Calculated properties

At the SevenNet-0 (machine-learned potential) level, MgNiPdSi2Sr (P2/c) ((2,2) superlattice) shows a formation energy per atom of -0.57 eV atom⁻¹.

At the DFT-r2SCAN level, N2NbSc (P6_3/mmc) shows a cell length a of 3.072 Å, a c of 10.61 Å, a ρ of 6.353 g/cm3, a ⟨dNN⟩ of 2.211 Å and a mean bond length at the N site for 6-fold coordination of 2.215 Å. As measured, it has a = 3.063, c = 10.57 Å (ScMN2-type (inverse MAX phase), powder X-ray diffraction).

At the DFT-r2SCAN level, CaGe2O6Sr (P4/mmm) ((1,1) superlattice) shows a formation energy per atom of -2.43 eV atom⁻¹.

According to DFT-r2SCAN, Ag2AlGaS4 (P3m1) ((1,1) superlattice) has an electron effective mass of 0.36 m_0.

According to EAM (force field), Fe6MoW (Amm2) ((1,1) superlattice) has a V/N of 12.5 A^3/atom.

According to DFT-PBEsol, Pd4STe (P-6m2) ((1,1) superlattice) has an incompressibility of 140 GPa.

At the DFT-PBEsol level, ScNbC2 (P63/mmc) shows a formation energy per atom of -0.59 eV atom⁻¹.

According to DFT-r2SCAN, Zr2HfTiSi4 (P21) (2 + 2 superlattice) has a mean bond length at the Ti site for 7-fold coordination of 2.690 Å and a mean bond length at the Hf site for 7-fold coordination of 2.721 Å.